tetragonal U2Co2Al in P4/mbm, Mn incorporated on the Co sublattice, 1 in every 12 substituted | r²SCAN+rVV10 | N(E) within ~0.4 eV of E_F: 1.627 states/eV per atom
W2RuSe4 in P-1, (100) surface, 13.1 Å film | DFT-PBEsol | ionisation energy: 4.78 eV
Rh3GeBi2 in Cmc21 | DFT-PBEsol | N(E) within ~0.4 eV of E_F: 0.530 states/eV per atom | Voigt–Reuss–Hill shear modulus: 42.19 GPa | modulus of elasticity (Hill average): 115.1 GPa | polycrystalline Poisson's ratio ν (Hill average): 0.364 | longitudinal wave speed c_L in a polycrystal: 4.074 km s⁻¹ | polycrystalline shear wave velocity: 1.884 km s⁻¹
monoclinic As4O2SeS3 in Cm | HSE06+D3 | electron effective mass: 0.49 mₑ